Q: What does r²SCAN on r²SCAN+rVV10 geometries give for the reaction P=O + H2O → P(OH)-OH of one molecule with one P=O bond in Si32P4O74 supercell representing PSG with Si/P = 8 (at one typical double bond, 1.45 Å long, between O bonded to 1 P in all and the attacked P, whose O ligands lie at 1.45, 1.55, 1.55 and 1.59 Å) (remark: not checked against measurements; the glass is a bond-switching model)?
A: The energy of the pre-reaction complex relative to the gas-phase molecule and the bare glass is -0.38 eV.

Q: What does PBEsol give for a 3-atom Re cluster on bare α-Al2O3(0001) (lowest form found, unreacted with the surface) (remark: the same calculation in r2SCAN+rVV10 missed its lab check)?
A: The binding energy per atom relative to isolated adatoms (positive = bound) is 3.32 eV, the dissociation energy for loss of one atom as an isolated adatom is 4.53 eV, the excess energy per atom relative to the bulk metal is 3.98 eV and the cluster binding energy per atom with respect to atoms in vacuum (> 0 if bound) is 4.81 eV.

Task: estimate the B2GP-PLYP-D3(BJ)//ωB97X-D3(BJ) result for the AuBr2 + Br channel of gas-phase AuBr3 dissociation (remark: not checked against measurements; includes a large, rough spin-orbit shift).
Answer: dissociation energy at 0 K 0.96 eV

Q: What does DD-RSH-CAM give for the point defect K_Si in β-Si3N4?
A: The zero-phonon line for electron capture in charge state -2 is 3.40 eV, the lattice relaxation energy for electron capture by the -2 charge state is 0.98 eV, the average phonon energy for electron capture in charge state -2 is 94 meV, the lower limit on the Huang–Rhys factor for electron capture by a center of charge -2 is 10.4, the classical electron capture barrier for charge state -2 is 1.49 eV and the PL band maximum ħω_max for radiative capture of a CBM electron in charge state -2 is 2.42 eV.

Q: What does LAK + Boltzmann transport with a constant mean free path give for Hf2Pd [Fd-3m] (r2SCAN structure) (remark: not checked against measurements; it has a gap, or nearly one, in some functional, so may be no metal)?
A: The orbital contribution to the transverse MR ratio (3-axis avg., B·λ = 100 T·nm) is 3.5 %, the orbital contribution to the transverse MR ratio (3-axis avg., B·λ = 1000 T·nm) is 81 %, the longitudinal Lorentz-force magnetoresistance Δρ/ρ0 (three-axis mean, B × mean free path = 100 T nm) is 1.6 % and the longitudinal Lorentz-force magnetoresistance Δρ/ρ0 (three-axis mean, B × mean free path = 1000 T nm) is 13 %.

Task: estimate the transition-state theory on optB88-vdW//r²SCAN+rVV10 result for the reaction HfCp(NMe2)3 → C11H22HfN3* + H* (by C-H scission; HfCp(NMe2)3 = (cyclopentadienyl)tris(dimethylamido)hafnium) at a full inhibitor layer of 2,2,6,6-tetramethyl-3,5-heptanedione (enol) (bound by Hthd → C11H19O2* + ½ H2; 1.3 per nm²), less one molecule per cell, on Cu (111), bare (lateral cell area 1.48 nm², under 10 Pa of gas) (remark: not checked against measurements; a product has no bond to the surface, and might desorb; the inhibitors move aside, over an unknown barrier; with estimated vibrations).
Answer: log10 kr (reverse reaction, kr in s⁻¹) at 250 °C 10.7

Task: estimate the optB88-vdW on rev-vdW-DF2 geometries result for an ordered monolayer of the sulfonic acid C6H6O3S (R-SO3H → RSO3* + H*, R = phenyl, H* on a surface anion) on bare monoclinic WO3(001) (remark: this kind of calculation missed its lab check; at one density or more, protons moved, so the layer isn't quite the equation's product).
Answer: surface density that minimises the energy per molecule, of the two values 1.84 and 3.69 3.69 molecules/nm²

Q: What does transition-state theory on rev-vdW-DF2//r²SCAN+rVV10 (no better than guessing on published processes) give for the initial uptake of (cyclopentadienyl)tris(dimethylamido)hafnium after the inhibitor thiophene (100 Pa; a layer with a one-molecule gap in each cell wherever it stays) on bare W(110) versus amorphous SiO2 with 4.1 OH per nm² (precursor at 10 Pa) (remark: this method missed its lab check on sticking probabilities; first steps on ideal surfaces, not a film's selectivity; one patch of a glass that a learned potential made; the slab has a lower form; this approach missed its lab check on selectivity; uptake on W(110) is rough)?
A: The lg of the substrate-to-substrate uptake rate ratio, W(110) divided by SiO2, T = 150 °C is -0.9, the lg of the substrate-to-substrate uptake rate ratio, W(110) divided by SiO2, T = 250 °C is -2.8 and the lg of the substrate-to-substrate uptake rate ratio, W(110) divided by SiO2, T = 350 °C is -4.0.

Q: What does r²SCAN-D4//ωB97X-D3(BJ) give for the gas-phase dissociative ionization e⁻ + AlCl3(thf) → AlCl2(thf) + Cl⁺ + 2 e⁻ (thf: tetrahydrofuran) (remark: not checked against measurements)?
A: The thermochemical reaction threshold ΔE(0 K) is 18.31 eV.

Q: What does HSE06 on r²SCAN geometries give for an O atom (bonded to 1 In and 2 Zn at 1.87 to 2.09 Å) in non-crystalline InGaZnO4 formed by cooling at 3 kelvin per picosecond (undefected host, quenched structure no. 5) (remark: such values missed their lab check; a learned potential made the glass)?
A: The ¹⁷O C_Q is 5.07 MHz.

Q: What does B2GP-PLYP-D3(BJ)//ωB97X-D3(BJ) give for the gas-phase ion-pair formation e⁻ + Sn(O)Me → SnMe⁺ + O⁻ + e⁻ (remark: not checked against measurements)?
A: The thermochemical reaction threshold ΔE(0 K) is 8.84 eV.

Task: estimate the rev-vdW-DF2 on r²SCAN+rVV10 geometries result for one Ne atom in amorphous Si40O40N18C10H14 cell representing SiOCN with 11 at.% H (lowest-energy site in one cell, centered 2.57 Å from the nearest atom of the pristine glass, shortest contact Ne–H 2.57 Å) (remark: not checked against measurements; the glass is a bond-switching model).
Answer: E_sol (vs. free gas, < 0 if bound) -0.11 eV

Q: What does scalar-relativistic r²SCAN give for the Na–Nb pair (neutral atoms, isolated) (lowest-energy state found, zero impact parameter, as a function of c.m. collision energy) (remark: not checked against measurements)?
A: The r_min at 1 eV is 2.118 angstrom, the r_min at 3 eV is 1.870 angstrom, the r_min at 10 eV is 1.536 angstrom, the r_min at 30 eV is 1.261 angstrom, the r_min at 100 eV is 0.951 angstrom and the r_min at 300 eV is 0.698 angstrom.

Task: estimate the optB88-vdW//rev-vdW-DF2 result for the reaction (Cp)* → CHCHCHCHCH* on Rh(111) precovered with 4.0 CO per nm² (A = 1.01 nm²) (remark: the same calculation in rev-vdW-DF2 missed its lab check on clean surfaces' barriers).
Answer: activation energy from the adsorbed reactant 1.21 eV, reverse activation barrier from the adsorbed product 0.64 eV and change in transition-state energy from the clean surface, with both energies relative to the gas -0.31 eV

Q: What does B3LYP-D4/C-PCM give for the aqueous cleavage of the Ge-O bond of GeH2(SiH3)-OH (a cluster model of SiGe) by acid hydrolysis with H3O⁺ (3 further explicit waters, etchant at 1 mol/L, associative path) (remark: this method missed its lab check)?
A: The Gibbs energy change at 25 °C on going from the structure at the foot of the ωB97M-V barrier to the one at its top is 31.7 kJ mol⁻¹.

Q: What does r2SCAN give for an O atom (bonded to 2 In and 1 Ga; to 2 In, 1 Ga and 1 Zn without the defect; 2.55 Å from the defect) at an O vacancy (charge +2; the missing O was bonded to 2 In, 1 Ga and 1 Zn; nearest metals In at 2.1 Å, In at 2.3 Å, Ga at 2.4 Å, Zn at 2.9 Å and Ga at 3.3 Å) in a-In–Ga–Zn–O with cation ratio In:Ga:Zn = 3:1:2 (remark: such values missed their lab check; a learned potential made the glass; includes a lasting rearrangement of the glass)?
A: The ¹⁷O C_Q is -2.92 MHz and the asymmetry parameter of the nuclear quadrupole interaction is 0.87.